r2SCAN gives Ta3Nb5P8 (P3m1) a heat of formation of -1.06 eV/atom.
r2SCAN gives In2SbAs (I-42m) a heat of formation of -0.30 eV/atom.
LDA predicts that antiperovskite Sc3AlC has a heat of formation of -0.66 eV/atom.
PET-MAD-S 1.6 (machine-learned potential) gives Hg6S5Se (P3m1) a heat of formation of -0.23 eV/atom.
WC gives W2AgPt (Pmm2) (remark: doubtful: it includes the strain energy of another functional's geometry) a heat of formation of 0.21 eV/atom.
PET-OMat-S (machine-learned potential) gives TaRuCoPt (P4mm) a heat of formation of -0.17 eV/atom.
PBE gives Mg4Zn4S5Se3 (R3m) (remark: doubtful: it includes the strain energy of another functional's geometry) a heat of formation of -1.03 eV/atom.
PBEsol gives In2PAs (Ima2) a heat of formation of -0.21 eV/atom.
PBE predicts that MgHgO2 (Amm2) has a heat of formation of -1.31 eV/atom.
MS2 gives Ba2Ag2PAs (P-6m2) (remark: doubtful: it includes the strain energy of another functional's geometry) a heat of formation of -0.76 eV/atom.
LDA predicts that rock-salt ZrN has a heat of formation of -2.19 eV/atom. Experimentally, ZrN (Fm-3m) has a formation enthalpy of -87 kcal/mol (298 K).
SevenNet-0 (machine-learned potential) predicts that GeSi7C8 (R3m) has a heat of formation of -0.19 eV/atom.